CuNi₂Zr (space group No. 139) by r2SCAN => phonon contribution to the basal-plane electrical resistivity at 300 K 14.12 μΩ cm, ρph(300 K) along c 13.41 μΩ cm, electron-phonon coupling parameter 0.222, average distance an electron travels between collisions at 300 K 10.07 nm
ScYRb₂Se₄ (space group No. 10), [001] axis strained uniaxially by +2.4% by GW (G0W0@PBEsol) => calculated smallest valence-to-conduction band gap at the same k-point 2.987 eV
Pt₂PdBaO₆ (space group No. 65), same cell size and shape as SrPdPt₂O₆ by r2SCAN => lowest zone-center optical phonon frequency (negative if imaginary) 64.42 cm⁻¹
Cd₂Mg₄TeSe₅ (space group No. 1) by WC => reciprocal of the direction-averaged inverse hole effective mass 0.494 m_0, alloy formation enthalpy from the Cmc21 parent compounds Mg₂CdTe₃ and Mg₂CdSe₃ 7.104 meV atom⁻¹
CdSnZn2Te4 (space group C2/m), +1% biaxial strain in the (010) plane by PBEsol => volume 25.8 Å3/atom
GaAl2N3 (space group P-3m1), +2.4% shear strain between [0001] and [1-100] by PET-OMAD-S (machine-learned potential) => strain energy per atom 2.279 meV atom⁻¹, shear stress component 3.549 GPa
NaLiSeO4 (space group I-4) by PBEsol (remark: without LO-TO splitting) => top zone-centre optical mode 847 cm⁻¹
PtTa (space group No. 63) by EAM (force field) (remark: without LO-TO splitting) => top zone-centre optical mode 142 cm⁻¹
Al2Ga2SbAs3 (space group Pmm2), +0.75% biaxial strain in the (001) plane by r2SCAN => lowest zone-center optical phonon frequency (negative if imaginary) 60.79 cm⁻¹
AgAsO₃ (space group No. 12) by PBEsol (remark: doubtful: the gap is so narrow that the bands may be inverted) => electron effective mass m* 0.23 m_0
CuLi₂ (space group No. 123), same cell size and shape as Ag₂Cu by r²SCAN-L => mean density of states in a window of roughly ±0.2 eV centred on EF 0.380 states/eV per atom
AlWTi (space group No. 63) by optB88-vdW => mean density of states in a window of roughly ±0.2 eV centred on EF 0.721 states/eV per atom
CaGa2 (space group P63/mmc) by HSE06 => volume 21.3 Å3/atom
AlBN₂ (space group No. 160), at 3 gigapascals by mBJ => calculated smallest valence-to-conduction band gap at the same k-point 5.470 eV
ZnAg₂F₄ (space group No. 82) by PBEsol => heat of formation -1.34 eV per atom
Ti4ZnCoN2 (space group Amm2), +2.4% biaxial strain in the (010) plane, other dimensions held by PBEsol => lowest zone-center optical phonon frequency (negative if imaginary) -39.19 cm⁻¹